Computed values

Compound & Symmetry & Case & Functional & Remark & Maximum zone-center phonon frequency (no LO-TO splitting) [cm⁻¹] \\
\hline
SiGe4C & P3m1 & +1.5% uniaxial strain along [1-100] & DFT (PBEsol) & without LO-TO splitting & 632 \\
orthorhombic indium(I) chloride & No. 63 & -0.75% biaxial strain in the (001) plane & DFT (PBEsol) & without LO-TO splitting & 133 \\
rhombohedral Cl2HK & No. 166 & - & DFT (PBEsol) & without LO-TO splitting & 991 \\
Ga4AlPAs4 & R3m & - & GFN1-xTB (tight binding) & without LO-TO splitting & 396 \\
trigonal O6SSnSr & No. 149 & - & DFT (PBEsol) & without LO-TO splitting & 723 \\
cubic barium silicofluoride & No. 225 & +3% biaxial strain in the (001) plane & DFT (PBEsol) & without LO-TO splitting & 684 \\
monoclinic GeNa2PbSe4 & No. 8 & +2.25% biaxial strain in the (010) plane & r2SCAN meta-GGA & without LO-TO splitting & 273 \\
tetragonal Cu5Fe4 & No. 139 & - & DFT (PBEsol) & without LO-TO splitting & 305 \\
orthorhombic CuPt2W & No. 47 & - & EAM (force field) & without LO-TO splitting & 192 \\
monoclinic iodyl fluoride & No. 9 & +2% biaxial strain in the (010) plane & HSE06+D3(BJ) & doubtful: it relaxed to a cell whose proportions differ from the given one's by over 8%; without LO-TO splitting & 923 \\
rhombohedral F6PdRu & No. 148 & -0.5% biaxial strain in the (0001) plane & r2SCAN meta-GGA & without LO-TO splitting & 579 \\
cubic CHf3N3Nb & No. 221 & - & SevenNet-l3i5 (machine-learned potential) & without LO-TO splitting & 557 \\
tetragonal Cu2NiTa & No. 99 & - & HSE06 hybrid DFT & without LO-TO splitting & 245 \\
TiMo2S4Se2 & P-3m1 & - & rVV10 & without LO-TO splitting & 392 \\
trigonal CdSeTeZn & No. 156 & - & Stillinger-Weber (force field) & without LO-TO splitting & 306 \\
LiYOSe & R3m & - & r2SCAN+D3(BJ) & without LO-TO splitting & 390 \\